| compound | symmetry | case | functional | calculated energy gap [eV] |
|---|---|---|---|---|
| Co4Ni4Si3Ge | Pm | +2% uniaxial strain along [010] | DFT-PBE | 0.00 |